Simulation summary

We ran mBEEF on ordered CdS0.25Se0.5Te0.25 (space group P-4m2) and found that its mean electron mass is 0.11 m_e.
When ordered Ga0.5Al0.5P0.625As0.375 (space group Pmm2) (4 GPa) is calculated with PBEsol+D3(BJ), the calculated band gap is 1.2 eV.
When Cu3Ta5 (space group P4/mmm) is calculated with DFT (r2SCAN), the density of states within about 0.2 eV of the Fermi level is 0.714 states/eV per atom.
We ran r²SCAN+D4 on C5H10CdN4O4S2 (space group P212121) (at 2 GPa) and found that its calculated band gap is 4.3 eV.
We ran ωB97X on ordered Au2Cd0.5Hg0.5Br4 (space group Amm2) and found that its onset of strong absorption (10 per μm) is 8.075 eV, its reflectance at 589 nm is 7.633 %, its refractive index at 589 nm is 1.764, its extinction coefficient at 589 nm is 0.000, its refractive index at 193 nm is 1.981 and its extinction coefficient at 193 nm is 0.000.
When V2Sr3O8 (space group C2) (ε_biax = +1.6% in the (001) plane) is calculated with hybrid DFT (HSE06), the calculated band gap is 5.2 eV. Measurements on unstrained V2Sr3O8 (rhombohedral, R-3m) find an optical gap of 3.85 eV (fundamental absorption boundary, optical absorption).
We ran r²SCAN+D4 on Al4P3Bi (space group I-42m) (remark: doubtful) and found that its hole mass (harmonic mean over directions) is 0.300 m_e.
When HfTe2 (space group I-42d) (in the unit cell of GeTe2) is calculated with hybrid DFT (HSE06), the calculated smallest direct gap is 1.431 eV.
We ran DFT (LDA) on V2CrCu (space group P4/mmm) and found that its volume is 12 Å³/atom.
We ran DFT-PBEsol on ordered Cd0.25Zn0.75S0.5Se0.5 (space group Pmm2) and found that its mean electron mass is 0.11 m_e.
We ran hybrid DFT (HSE06) on Sn2Ag2Ca3P4 (space group P-3m1) and found that its calculated band gap is 0.0 eV.
We ran DFT-PBEsol on Ru2CuAl6 (space group C2/m) and found that its volume is 14 Å³/atom.
We ran DD-RSH-CAM on C4H6Cl10Si4 (space group P-1) and found that its calculated smallest direct gap is 8.584 eV.
When C10H14MgN4O8 (space group P-1) (ε_biax = -0.75% in the (001) plane) is calculated with HSE06+D3, the calculated band gap is 4.8 eV.
When Al4GaCe2Si (space group Amm2) is calculated with DFT-PBEsol, the elastic Debye temperature is 386.7 K.
When Bi3SbSe2Te4 (space group Pm) is calculated with DFT (LDA), the median energy of the optical transitions is 1.981 eV.
When Cu4Pt3 (space group R3m) (ε_biax = -2% in the (0001) plane) is calculated with DFT-PBEsol, the volume is 13 Å³/atom.
We ran DFT-PBEsol on Ni3Ga (space group I4/mmm) and found that its mean Fermi velocity is 1.831 10⁵ m/s, its shear modulus (Hill average) is 73.53 GPa, its Young's modulus (Hill average) is 197.3 GPa, its elastic constant C11 is 282.4 GPa, its elastic constant C12 is 146.6 GPa and its elastic constant C13 is 193.8 GPa.
When KSrBi (space group P4/nmm) is calculated with PET-OMAD-S+D3(BJ) (machine-learned potential), the elastic constant C44 is 4.74 GPa, the Poisson's ratio (Hill average) is 0.301, the longitudinal speed of sound in a polycrystal is 2.371 km/s, the transverse speed of sound in a polycrystal is 1.264 km/s and the elastic Debye temperature is 121.6 K.
When Mn4N (space group Pm-3m) (under uniaxial strain of +1.6% in the [111] direction, other dimensions fixed) is calculated with PBEsol+DMFT, the largest lasting moment of a d shell in the paramagnet is 3.158 μB and the largest instantaneous moment of a d shell is 3.451 μB.
We ran DFT-PBEsol on FeMgLiO3 (space group Imm2) (uniaxial strain ε = +1.5% along [001]) (remark: doubtful: it relaxed to a cell whose proportions differ from the given one's by over 8%) and found that its net moment is 0.0 μB/atom.
We ran rev-vdW-DF2 on NbHf2Se3Te3 (space group P3m1) (ε_biax = -2% in the (0001) plane) and found that its density of states within about 0.2 eV of the Fermi level is 0.473 states/eV per atom, its energy relative to the unstrained cell is 7.975 meV/atom and its mean in-plane stress, positive in tension is -2.385 GPa.
We ran rev-vdW-DF2 on Sn2HfSe6 (space group C2/m) and found that its energy of formation is -0.6 eV/atom.
We ran hybrid DFT (HSE06) on B2 CoTi (remark: doubtful) and found that its calculated band gap is 0.0 eV. Experimentally, it has a band gap of 0 eV (a metal, no gap).